compound, space group, case, theory, remark, result
wurtzite GaN, P63mc, "Sc on Ga's site next to a vacancy of Ga, net spin 2 μB at charge +1 and 3 μB at charge 0", HSE06, "may be a broken-symmetry spin state; the spin is unsure; the pair isn't bound at some charges; such barriers missed their lab check, and real ones can be far lower", "classical hole-capture energy barrier from the crossing of the configuration-coordinate curves, initial charge 0 0.00 eV; Marcus barrier for valence-band hole capture by the 0 charge state 0.01 eV"
beta-Ga2O3, C2/m, "N_i, total magnetic moment 1 μB for q = +4 and 0 μB for q = +3", DD-r²SCAN, "the same atoms are lower as another defect; the host also self-traps holes; such barriers missed their lab check, and real ones can be far lower", "classical hole-capture energy barrier from the crossing of the configuration-coordinate curves, initial charge +3 0.08 eV; Marcus barrier for valence-band hole capture by the +3 charge state 0.09 eV"
m-HfO2, -, "Rh_Hf, total magnetic moment 1 μB for q = 0 and 0 μB for q = -1", r2SCAN, "such barriers missed their lab check, and real ones can be far lower", "classical barrier to electron trapping by the defect in charge state 0, from configuration-coordinate curves 1.60 eV; Marcus barrier for conduction-band electron capture by the 0 charge state 2.03 eV"
Si, -, "Cr_i, total magnetic moment 5 μB for q = +1 and 4 μB for q = 0", DD-r²SCAN, "from an extrapolated curve; such barriers missed their lab check, and real ones can be far lower", "classical barrier to electron trapping by the defect in charge state +1, from configuration-coordinate curves 0.04 eV"
β-N4Si3, -, "Se_N, 3-coordinate N site, mean N–Si bond length 1.73 Å, spin-only moments 1 μB (charge 0) and 0 μB (charge -1)", HSE06, "one charge is never the lowest (negative U); from an extrapolated curve; such barriers missed their lab check, and real ones can be far lower", "classical hole-capture energy barrier from the crossing of the configuration-coordinate curves, initial charge -1 1.39 eV"
alpha-quartz O2Si, -, "Sc_Si, total magnetic moment 1 μB for q = 0 and 0 μB for q = -1", HISS, "the carrier changes its orbital on the way; from an extrapolated curve; such barriers missed their lab check, and real ones can be far lower", "classical hole-capture energy barrier from the crossing of the configuration-coordinate curves, initial charge -1 0.08 eV"
monoclinic O2Zr, -, "Os_Zr, N↑ − N↓ equivalent to 1 μB at q = -3 and 0 μB at q = -4, higher-lying local minimum at q = -3", r2SCAN, "one charge is never the lowest (negative U); the host also self-traps holes; such barriers missed their lab check, and real ones can be far lower", "classical hole-capture energy barrier from the crossing of the configuration-coordinate curves, initial charge -4 2.16 eV; Marcus barrier for valence-band hole capture by the -4 charge state 2.02 eV"
4H-CSi, -, "Pt_Si, Si(h) site, total magnetization 1 μ_B (q = +1) and 2 μ_B (q = 0)", r2SCAN, "the spin is unsure; from an extrapolated curve; such barriers missed their lab check, and real ones can be far lower", "classical barrier to electron trapping by the defect in charge state +1, from configuration-coordinate curves 2.13 eV; classical hole-capture energy barrier from the crossing of the configuration-coordinate curves, initial charge 0 0.39 eV"